First-principles data

Compound; Space group; Functional; Remark; Result
Cd2MgZn3S2Se4; P1, #1; PET-MAD-S 1.6+D3(BJ) (machine-learned potential); -; "modulus of rigidity (Hill average) 22.59 GPa; isotropic Young's modulus in the Voigt–Reuss–Hill (VRH) scheme 60.28 GPa; maximum zone-centre phonon frequency ω_max of the modelled cell 358.0 cm^-1; excess enthalpy over a mechanical mixture of Imm2 CdZn2SSe2 and Imm2 CdMg2SSe2 5.140 meV/atom; Poisson's ratio (Voigt–Reuss–Hill average) 0.334; polycrystalline longitudinal sound velocity 4.332 km/s"
pyrite-type MgSe2; -; r2SCAN; -; "modulus of rigidity (Hill average) 34.03 GPa; isotropic Young's modulus in the Voigt–Reuss–Hill (VRH) scheme 84.78 GPa; single-crystal elastic constant C11 100.2 GPa; single-crystal elastic constant C12 33.30 GPa; single-crystal elastic constant C44 34.43 GPa; maximum zone-centre phonon frequency ω_max of the modelled cell 272.8 cm^-1"
CaNbSbO6; Cm, #8; MACE-MPA-0 (machine-learned potential); -; "modulus of rigidity (Hill average) 44.93 GPa; isotropic Young's modulus in the Voigt–Reuss–Hill (VRH) scheme 114.0 GPa; maximum zone-centre phonon frequency ω_max of the modelled cell 825.1 cm^-1; excess enthalpy over a mechanical mixture of C2/m CaNb2O6 and C2/m CaSb2O6 18.62 meV/atom; Poisson's ratio (Voigt–Reuss–Hill average) 0.268; polycrystalline longitudinal sound velocity 5.634 km/s"
Ta2Mn; I4/mcm, #140; MACE-MPA-0 (machine-learned potential); -; "modulus of rigidity (Hill average) 56.93 GPa; isotropic Young's modulus in the Voigt–Reuss–Hill (VRH) scheme 159.3 GPa; single-crystal elastic constant C11 353.6 GPa; single-crystal elastic constant C12 221.6 GPa; single-crystal elastic constant C13 219.8 GPa; single-crystal elastic constant C33 334.2 GPa"
ReMoB2; Amm2, #38; PET-OMat-S (machine-learned potential); -; "modulus of rigidity (Hill average) 147.1 GPa; isotropic Young's modulus in the Voigt–Reuss–Hill (VRH) scheme 382.4 GPa; Poisson's ratio (Voigt–Reuss–Hill average) 0.300; polycrystalline longitudinal sound velocity 6.476 km/s; polycrystalline transverse sound velocity 3.460 km/s; Debye temperature from elastic wave velocities 529.4 K"
In2Ga3AsBi4; R3m, #160; PET-OMat-S+D3(BJ) (machine-learned potential); -; "modulus of rigidity (Hill average) 17.17 GPa; isotropic Young's modulus in the Voigt–Reuss–Hill (VRH) scheme 45.13 GPa; single-crystal elastic constant C11 66.05 GPa; single-crystal elastic constant C12 30.43 GPa; single-crystal elastic constant C13 23.66 GPa; single-crystal elastic constant C33 76.74 GPa"
Li3Sc3Ag3AlGa2; Imm2, #44; PBEsol; -; "modulus of rigidity (Hill average) 48.80 GPa; isotropic Young's modulus in the Voigt–Reuss–Hill (VRH) scheme 122.4 GPa; maximum zone-centre phonon frequency ω_max of the modelled cell 399.1 cm^-1; excess enthalpy over a mechanical mixture of F-43m LiScAgAl and F-43m LiScAgGa 0.232 meV/atom; Poisson's ratio (Voigt–Reuss–Hill average) 0.254; polycrystalline longitudinal sound velocity 5.183 km/s"
TiPd7; Fm-3m, #225; EAM (force field); -; "modulus of rigidity (Hill average) 39.81 GPa; isotropic Young's modulus in the Voigt–Reuss–Hill (VRH) scheme 110.5 GPa; single-crystal elastic constant C11 193.0 GPa; single-crystal elastic constant C12 150.3 GPa; single-crystal elastic constant C44 60.33 GPa; Poisson's ratio (Voigt–Reuss–Hill average) 0.388"
ordered Sn0.8Ge0.2Se; R-3m, #166; PBEsol; -; "modulus of rigidity (Hill average) 33.74 GPa; isotropic Young's modulus in the Voigt–Reuss–Hill (VRH) scheme 84.70 GPa; single-crystal elastic constant C11 100.0 GPa; single-crystal elastic constant C12 27.86 GPa; single-crystal elastic constant C13 44.46 GPa; single-crystal elastic constant C33 85.39 GPa"
CaZrIr2; P4/mmm; MACE-MPA-0 (machine-learned potential); -; "modulus of rigidity (Hill average) 46.48 GPa; isotropic Young's modulus in the Voigt–Reuss–Hill (VRH) scheme 123.2 GPa; single-crystal elastic constant C11 195.2 GPa; single-crystal elastic constant C12 93.61 GPa; single-crystal elastic constant C13 90.60 GPa; single-crystal elastic constant C33 135.8 GPa"
In5GaAs3Sb3; P3m1; PBEsol; -; "modulus of rigidity (Hill average) 22.71 GPa; isotropic Young's modulus in the Voigt–Reuss–Hill (VRH) scheme 58.94 GPa; single-crystal elastic constant C11 80.79 GPa; single-crystal elastic constant C12 33.59 GPa; single-crystal elastic constant C13 28.87 GPa; single-crystal elastic constant C33 93.65 GPa"
TaNb5Te6; P-62m, #189; MACE-MPA-0 (machine-learned potential); doubtful: it relaxed to a cell whose proportions differ from the given one's by over 8%; "modulus of rigidity (Hill average) 58.53 GPa; isotropic Young's modulus in the Voigt–Reuss–Hill (VRH) scheme 154.2 GPa; maximum zone-centre phonon frequency ω_max of the modelled cell 181.1 cm^-1; Poisson's ratio (Voigt–Reuss–Hill average) 0.317; polycrystalline longitudinal sound velocity 4.833 km/s; polycrystalline transverse sound velocity 2.499 km/s"
La2Ti4Co3Ir; Amm2; PET-OMat-S (machine-learned potential); -; "modulus of rigidity (Hill average) 25.38 GPa; isotropic Young's modulus in the Voigt–Reuss–Hill (VRH) scheme 70.06 GPa; maximum zone-centre phonon frequency ω_max of the modelled cell 302.8 cm^-1; excess enthalpy over a mechanical mixture of I4/mmm LaTi2Ir2 and I4/mmm LaTi2Co2 1.959 meV/atom; Poisson's ratio (Voigt–Reuss–Hill average) 0.380; polycrystalline longitudinal sound velocity 4.181 km/s"
In2Ga2N3As; Pmm2; PET-OMat-S (machine-learned potential); -; "modulus of rigidity (Hill average) 47.16 GPa; isotropic Young's modulus in the Voigt–Reuss–Hill (VRH) scheme 123.0 GPa; Poisson's ratio (Voigt–Reuss–Hill average) 0.303; Vickers hardness (empirical model) 7.122 GPa; polycrystalline longitudinal sound velocity 5.217 km/s; polycrystalline transverse sound velocity 2.771 km/s"
TlKF2; R-3m; PET-MAD-S 1.6 (machine-learned potential); -; "modulus of rigidity (Hill average) 15.56 GPa; isotropic Young's modulus in the Voigt–Reuss–Hill (VRH) scheme 40.68 GPa; single-crystal elastic constant C11 53.80 GPa; single-crystal elastic constant C12 22.11 GPa; single-crystal elastic constant C13 28.93 GPa; single-crystal elastic constant C33 49.78 GPa"
ScSi2TaO8; I-4, #82; PET-OMAD-S (machine-learned potential); -; "modulus of rigidity (Hill average) 106.4 GPa; isotropic Young's modulus in the Voigt–Reuss–Hill (VRH) scheme 277.5 GPa; single-crystal elastic constant C11 456.4 GPa; single-crystal elastic constant C12 188.4 GPa; single-crystal elastic constant C13 139.5 GPa; single-crystal elastic constant C33 325.2 GPa"
ordered MoSn1.5Ge0.5; Fmm2, #42; PET-OMat-S (machine-learned potential); -; "modulus of rigidity (Hill average) 73.71 GPa; isotropic Young's modulus in the Voigt–Reuss–Hill (VRH) scheme 183.3 GPa; Poisson's ratio (Voigt–Reuss–Hill average) 0.244; polycrystalline longitudinal sound velocity 5.038 km/s; polycrystalline transverse sound velocity 2.933 km/s; Debye temperature from elastic wave velocities 356.6 K"
MgZrGa2; P4/mmm, #123; PET-OMAD-S (machine-learned potential); -; "modulus of rigidity (Hill average) 50.21 GPa; isotropic Young's modulus in the Voigt–Reuss–Hill (VRH) scheme 124.0 GPa; single-crystal elastic constant C11 125.8 GPa; single-crystal elastic constant C12 31.00 GPa; single-crystal elastic constant C13 62.99 GPa; single-crystal elastic constant C33 152.8 GPa"
NbAu2Zn3; P4/mmm; PET-OMat-S (machine-learned potential); -; "modulus of rigidity (Hill average) 37.69 GPa; isotropic Young's modulus in the Voigt–Reuss–Hill (VRH) scheme 102.5 GPa; single-crystal elastic constant C11 171.8 GPa; single-crystal elastic constant C12 92.05 GPa; single-crystal elastic constant C13 108.4 GPa; single-crystal elastic constant C33 137.2 GPa"
MoPt4; I4/m, #87; PET-OMat-S (machine-learned potential); -; "modulus of rigidity (Hill average) 100.2 GPa; isotropic Young's modulus in the Voigt–Reuss–Hill (VRH) scheme 266.1 GPa; single-crystal elastic constant C11 366.7 GPa; single-crystal elastic constant C12 188.4 GPa; single-crystal elastic constant C13 214.2 GPa; single-crystal elastic constant C33 354.1 GPa"
Sr2V2O7; C2/m, #12; PET-MAD-S 1.6 (machine-learned potential); -; "modulus of rigidity (Hill average) 24.35 GPa; isotropic Young's modulus in the Voigt–Reuss–Hill (VRH) scheme 65.02 GPa; Poisson's ratio (Voigt–Reuss–Hill average) 0.335; polycrystalline longitudinal sound velocity 5.240 km/s; polycrystalline transverse sound velocity 2.611 km/s; Debye temperature from elastic wave velocities 343.0 K"
Al6PAs2Sb3; P3m1, #156; PET-MAD-S 1.6 (machine-learned potential); -; "modulus of rigidity (Hill average) 33.10 GPa; isotropic Young's modulus in the Voigt–Reuss–Hill (VRH) scheme 83.73 GPa; single-crystal elastic constant C11 106.2 GPa; single-crystal elastic constant C12 36.89 GPa; single-crystal elastic constant C13 31.45 GPa; single-crystal elastic constant C33 122.8 GPa"
Pt3Pd5; R-3m; EAM (force field); -; "modulus of rigidity (Hill average) 63.57 GPa; isotropic Young's modulus in the Voigt–Reuss–Hill (VRH) scheme 176.2 GPa; single-crystal elastic constant C11 361.4 GPa; single-crystal elastic constant C12 217.4 GPa; single-crystal elastic constant C13 199.0 GPa; single-crystal elastic constant C33 358.7 GPa"
Cs2KBr3; P-3m1, #164; PET-MAD-S 1.6 (machine-learned potential); -; "modulus of rigidity (Hill average) 6.31 GPa; isotropic Young's modulus in the Voigt–Reuss–Hill (VRH) scheme 16.06 GPa; single-crystal elastic constant C11 18.80 GPa; single-crystal elastic constant C12 5.87 GPa; single-crystal elastic constant C13 9.66 GPa; single-crystal elastic constant C33 18.79 GPa"